First-principles data

When FeSn2 (space group Fddd) is calculated with HSEsol, the theoretical bandgap is 0.0 eV.
We ran PET-OMAD-S+D3(BJ) (machine-learned potential) on SrCaMgPAs (space group Cmc21) (+3.6% biaxial strain in the (100) plane) and found that its ΔE vs. the undeformed cell is 14.38 meV atom⁻¹ and its average in-plane normal stress (+ tensile, − compressive) is 2.599 GPa.
We ran r²SCAN on MoSi3Ti4 (space group Cmmm) (P = 2 GPa) and found that its theoretical bandgap is 0.0 eV.
We ran TASK on HfLiPbRh (space group F-43m) and found that its directionally averaged hole effective mass (harmonic mean) is 0.413 m0.
We ran r2SCAN+D3(BJ) on C6H8N2O2 (space group P21/c) (at 2 GPa) and found that its theoretical direct band gap is 2.402 eV.
We ran LDA on Si7Sn9 (space group P3m1) (P = 2 GPa) and found that its electronic DOS in a window of about ±0.4 eV centered on the Fermi energy is 0.177 states/eV per atom.
When Br6CsRuTl (space group P4/nmm) is calculated with PET-OMat-S (machine-learned potential), the formation energy per atom is -0.9 eV atom⁻¹.
When Mg3Nb6O11 (space group P-3m1) is calculated with evGW@r2SCAN, the theoretical direct band gap is 1.942 eV.
When Ca6N6OW2 (space group R-3) is calculated with mTASK, the CBM effective mass is 1.45 m0.
We ran HLE17 on PbReF6 (space group R-3) and found that its highest spin magnetic moment among all atomic sites is 2.488 μB.
When Bi3O2Pb7 (space group I4/mmm) is calculated with r²SCAN (remark: without LO-TO splitting), the top zone-centre optical mode is 225 cm⁻¹.
When Al2ILiO6 (space group R3) is calculated with HSE, the theoretical direct band gap is 4.576 eV.
We ran HSEsol on Co4Cu3Ru (space group Cm) and found that its theoretical bandgap is 0.0 eV.
When AgAl2Cu3Ga2Te8 (space group C2) (+1.6% biaxial strain parallel to (001)) is calculated with HSE, the longest Te bond length in the first coordination shell is 2.771 Å and the strain perpendicular to the (001) plane is -0.819 %.
When lanthanum (space group I4/mmm) is calculated with GGA-PBEsol, the electronic DOS in a window of about ±0.4 eV centered on the Fermi energy is 1.605 states/eV per atom and the maximum zone-centre vibrational frequency of the computational cell is 102.6 cm⁻¹.
We ran SevenNet-0 (machine-learned potential) on K2Li2SeTe (space group P4mm) (remark: without LO-TO splitting) and found that its top zone-centre optical mode is 295 cm⁻¹.
We ran SevenNet-l3i5 (machine-learned potential) on Ba2TcS4 (space group I4/mmm) and found that its atomic volume is 25 Å^3/atom.
When LiMgRbTe2 (space group I-4m2) is calculated with GGA-PBEsol, the bulk modulus K is 20 GPa.
We ran PET-OMat-S (machine-learned potential) on Hf4MnPd3 (space group P4/mmm) and found that its formation energy per atom is -0.5 eV atom⁻¹.
When F2Li2SSr2Te (space group P4mm) is calculated with r2SCAN+rVV10, the crystal density is 4.110 g/cc, the mean nearest-neighbor separation is 2.514 Å, the a-axis lattice constant is 4.135 Å and the average Sr-site bond length (4 nearest neighbors) is 2.480 Å.
When Ag2LiPt5 (space group I4/mmm) is calculated with PET-MAD-S 1.6 (machine-learned potential), the bulk modulus K is 157 GPa.
We ran PBEsol+SOC on AgAu5Sb (space group P4/mmm) (-4.5% biaxial strain parallel to (100)) and found that its electronic DOS in a window of about ±0.2 eV centered on the Fermi energy is 0.376 states/eV per atom.
When In6O12W (space group R-3) (in the unit cell of Tl6WO12) is calculated with GW (G0W0@HSE06), the theoretical bandgap is 2.6 eV.
We ran r²SCAN on PbY2 (space group P4/nmm) and found that its theoretical bandgap is 0.0 eV.